Calculations on Pd on Cd's site in zinc-blende CdTe [F-43m] with HSE06 hybrid DFT yield a distance between Pd and its nearest neighbor Te in the +1 charge state of 2.66 Å, a displacement of Pd from the lattice site in charge state +1 of 0.07 Å, a distance between Pd and its nearest neighbor Te in the -1 charge state of 2.67 Å and a displacement of Pd from the lattice site in charge state -1 of 0.01 Å.